Simulation summary

crystal & symmetry & system & theory & result \\
\hline
ZnAlON & R3m & - & HSE06 & complexity factor of the electrons in HSE06 1; electron mass in HSE06, in the lightest direction 0.26 mₑ; electron mass in HSE06, in the heaviest direction 0.31 mₑ; assured complexity factor of the electrons in HSE06 1; assured density-of-states mass of the electrons in HSE06 0.29 mₑ; least vertical distance from the electrons' band to the next, near its edge, in HSE06, up to 5 eV 4.89 eV \\
Na$_{3}$SnCl$_{7}$ & Cm & (010)-oriented surface & r2SCAN+rVV10 & surface energy 0.23 J/m2 \\
CuZnVO$_{4}$ & C222$_{1}$ & - & r2SCAN+U & net moment 0.00 μB/atom \\
Ti$_{4}$Ge$_{2}$N$_{7}$ & R$\bar{3}$m & - & r2SCAN & net moment 0.00 μB/atom \\
ZrSn$_{2}$O$_{6}$ & Cmmm & - & HSE06 & calculated band gap 3.32 eV \\
Pd$_{2}$B & Pnnm & spin-orbit: if heavy & r2SCAN with the coupling to phonons & Sommerfeld coefficient γ in r2SCAN, with any correction for spin-orbit coupling 2.51 mJ/(mol K²) \\
CoAlSe$_{3}$ & R3m & - & r2SCAN+rVV10 & shear modulus 27 GPa; Young's modulus 69 GPa \\
HgMo$_{2}$Te$_{2}$Se$_{2}$ & P$\bar{3}$m1 & - & r2SCAN+rVV10 & energy of formation -0.41 eV/atom \\